crystal, space group, system, method, result, experiment
ZrPt6Ag, Cmmm, Cmmm ordered phase, r²SCAN, density 17.75 g/cm³; mean distance to the nearest neighbour 2.804 Å; lattice constant a 5.666 Å; lattice constant b 16.96 Å; lattice constant c 7.997 Å, -
Be2Zn3S3Te2, R3m, -, HSE06, density 4.457 g/cm³; mean distance to the nearest neighbour 2.308 Å; lattice constant a 3.890 Å; lattice constant c 48.23 Å; mean distance from the Be site to its first shell of neighbours 2.284 Å, -
Zr2V2SiGe, I4mm, -, r²SCAN, density 6.415 g/cm³; mean distance to the nearest neighbour 2.634 Å; lattice constant a 3.715 Å; lattice constant c 14.45 Å; mean distance from the Zr site to its first shell of neighbours 2.972 Å, -
manganese disulfide (MnS2), P-3m1, -, rev-vdW-DF2, density 3.886 g/cm³; mean distance to the nearest neighbour 2.323 Å; lattice constant a 3.318 Å; lattice constant c 5.335 Å; mean distance from the S site to its 3 nearest neighbours 2.323 Å, MnS2 (Pa-3): density 3.463 g/cm³ (specific gravity relative to water)
Hf4CN, I-4m2, -, r²SCAN, density 12.86 g/cm³; mean distance to the nearest neighbour 2.235 Å; lattice constant a 4.490 Å; lattice constant c 9.480 Å; mean distance from the Hf site to its 3 nearest neighbours 2.244 Å, -
U2Ta, I4/mmm, -, r²SCAN, density 18.45 g/cm³; mean distance to the nearest neighbour 2.862 Å; lattice constant a 3.455 Å; lattice constant c 9.908 Å; mean distance from the Ta site to its 14 nearest neighbours 3.177 Å, -
In4GaP4Bi, R3m, -, r²SCAN, density 5.333 g/cm³; mean distance to the nearest neighbour 2.538 Å; lattice constant a 4.212 Å; lattice constant c 52.41 Å; mean distance from the Bi site to its 4 nearest neighbours 2.823 Å, -
MoPtCo6, P4/mmm, -, PBEsol, density 11.76 g/cm³; mean distance to the nearest neighbour 2.511 Å; lattice constant a 3.568 Å; lattice constant c 7.147 Å; mean distance from the Pt site to its 12 nearest neighbours 2.536 Å, -
K2CaTa2O7, I4/mmm, -, HSE06, density 5.776 g/cm³; mean distance to the nearest neighbour 2.137 Å; lattice constant a 3.956 Å; lattice constant c 21.75 Å; mean distance from the Ca site to its 12 nearest neighbours 2.734 Å, -
Hf4MgGaN2, P-6m2, -, r²SCAN, density 10.72 g/cm³; mean distance to the nearest neighbour 2.430 Å; lattice constant a 3.208 Å; lattice constant c 14.53 Å; mean distance from the Mg site to its 12 nearest neighbours 3.191 Å, -
FeMnAl2, P4/mmm, -, PBEsol, density 5.687 g/cm³; mean distance to the nearest neighbour 2.469 Å; lattice constant a 2.851 Å; lattice constant c 5.918 Å; mean distance from the Mn site to its 8 nearest neighbours 2.568 Å, -
calcium tin oxide (CaSnO3), P4/mbm, -, HSE06, density 5.466 g/cm³; mean distance to the nearest neighbour 2.124 Å; lattice constant a 5.563 Å; lattice constant c 4.059 Å; mean distance from the Sn site to its 6 nearest neighbours 2.039 Å, "CaSnO3 (perovskite type, Pnma): density 5.572 g/cm³ (X-ray cell volume)"